Simulation summary

## Ru₂CrGe (1 1 1) surface [Fm3̄m], Ge-terminated, with Ru beneath, from the bulk band edges
r2SCAN results
E_vac − E_CBM: 4.43 eV

## LaP₇ (0 1 1) surface [P2₁/c], terminated by P (out of LaP₂), with a half layer of P, 2 P, LaP (out of LaP₂) and 2 P beneath, from the bulk band edges
HSE06 results
E_vac − E_CBM: 4.18 eV

## Sr4RhO6 [R-3c], (02-21) surface, ending in O (out of Sr2O2) over O and Sr2Rh, from the bulk band edges
r2SCAN results
E_vac − E_CBM: 3.54 eV

## SrCuAs (101̄2) surface [P6₃/mmc], CuAs-terminated, with 2 Sr beneath, from the bulk band edges
HSE06 results
E_vac − E_CBM: 2.57 eV

## Cu2Al2Te3Se [C2], (110) surface, ending in Se over Al, from the bulk band edges
r²SCAN+rVV10 results
E_vac − E_CBM: 3.69 eV

## Pb₃SnTe₄ (1 1 0) surface [Pm3̄m], terminated by a half layer of Pb₂Te₂, with PbSnTe₂ beneath, from the bulk band edges
HSE06 results
E_vac − E_CBM: 3.67 eV

## Ba(NO₃)Cl (0 0 1) surface [Pnma], O-terminated, with N beneath, from the bulk band edges
r2SCAN results
E_vac − E_CBM: 3.34 eV

## Ba3B6O11F2 [P21], (001) surface, ending in BaO over BO, from the bulk band edges
HSE06 results
E_vac − E_CBM: -0.65 eV

## BiInTe (1 0 0) surface [Pnma], InTe-terminated, with Bi beneath, from the bulk band edges
HSE06 results
E_vac − E_CBM: 4.46 eV

## trirutile LiNbWO₆ (0 0 1) surface, Li-terminated, with 2 O beneath, from the bulk band edges
r2SCAN results
E_vac − E_CBM: 3.88 eV

## Bi₅Ga₃Cl₁₂ (101̄4) surface [R3̄c], Cl-terminated, with Ga, Cl, Cl, BiCl, Cl, Cl and Bi beneath, from the bulk band edges
HSE06 results
E_vac − E_CBM: 5.04 eV

## Be₅Te₃Se₂ (1110) surface [I4̄m2], Be₅Te₃Se₂-terminated, with Be₅Te₃Se₂ beneath, from the bulk band edges
r2SCAN results
E_vac − E_CBM: 3.17 eV

## Zr₂Ru₃Sb₂ (011̄2) surface [R3m], terminated by 2 Sb, with 2 Ru beneath, from the bulk band edges
r2SCAN results
E_vac − E_CBM: 3.91 eV

## GaAlO₃ (0 1 0) surface [Pna2₁], terminated by 2 O, with Ga beneath, from the bulk band edges
HSE06 results
E_vac − E_CBM: 3.66 eV

## Cu₂SiTe₃ (0 1 0) surface [Cc], terminated by a half layer of Cu₂Te₂, with CuSiTe₂ beneath, from the bulk band edges
HSE06 results
E_vac − E_CBM: 3.97 eV

## AgInTeSe [I212121], (110) surface, ending in AgInTe2 over AgInSe2, from the bulk band edges
r²SCAN+rVV10 results
E_vac − E_CBM: 4.93 eV

## Mg₂PdF₈ (0 0 1) surface [C2/m], terminated by 2 F, with MgF₂ beneath, from the bulk band edges
r2SCAN results
E_vac − E_CBM: 6.87 eV

## BiNbO4 [Pnna], (121) surface, ending in O over O and 2 O, from the bulk band edges
r2SCAN results
E_vac − E_CBM: 3.95 eV

## ordered inverse spinel Mg₂TiO₄ (1 0 0) surface, terminated by a half layer of O, with Mg₃TiO₄, 2 O and 2 Ti beneath, from the bulk band edges
r2SCAN results
E_vac − E_CBM: 3.29 eV

## ScOI (1 0 0) surface [C2/m], I-terminated, with I and 2 Sc beneath, from the bulk band edges
HSE06 results
E_vac − E_CBM: 3.25 eV

## Tutton salt Rb₂Ni(SeO₄)₂·6H₂O (1 0 0) surface, O-terminated, with O and RbH₃ beneath, from the bulk band edges
r²SCAN+U results
E_vac − E_CBM: 2.54 eV

## trirutile V₂WO₆ (1 0 0) surface, terminated by 3 O, with V₂W beneath, from the bulk band edges
r²SCAN+U results
E_vac − E_CBM: 5.37 eV

## CuZn2GaTe4 [I-42m], (001) surface, ending in half a plane of Zn over 2 Te, from the bulk band edges
HSE06 results
E_vac − E_CBM: 3.34 eV

## Mg2SnGeP4 [I-4], (110) surface, ending in MgGeP2 over P, from the bulk band edges
r2SCAN results
E_vac − E_CBM: 3.79 eV

## LiBa₃Ru₂O₉ (0 0 1) surface [Cmcm], Li-terminated, with BaO₃ beneath, from the bulk band edges
HSE06 results
E_vac − E_CBM: 4.15 eV

## Ca₂MnVO₆ (1 2 1̄) surface [P2₁/m], terminated by 2 O, with O beneath, from the bulk band edges
r²SCAN+U results
E_vac − E_CBM: 5.09 eV

## Zr₂N₂Se (101̄2) surface [P6₃/mmc], Zr-terminated, with N beneath, from the bulk band edges
HSE06 results
E_vac − E_CBM: 3.10 eV

## AgMnInTe₃ (0 1 0) surface [Cm], AgMnInTe₃-terminated, with AgMnInTe₃ beneath, from the bulk band edges
HSE06 results
E_vac − E_CBM: 4.13 eV

## Ga₂Se₅ (1 0 1̄) surface [C2/m], terminated by a half layer of Se, with Se and Se beneath, from the bulk band edges
r²SCAN+rVV10 results
E_vac − E_CBM: 4.07 eV

## InGaO3 [R-3], (0001) surface, ending in Ga over 3 O, from the bulk band edges
r2SCAN results
E_vac − E_CBM: 4.63 eV

## Ca4MgTe5 [R-3m], (10-110) surface, ending in Ca4MgTe5 over Ca4MgTe5, from the bulk band edges
HSE06 results
E_vac − E_CBM: 2.59 eV

## VIrGe (1 0 0) surface [F4̄3m], Ir-terminated, with VGe beneath, from the bulk band edges
HSE06 results
E_vac − E_CBM: 4.07 eV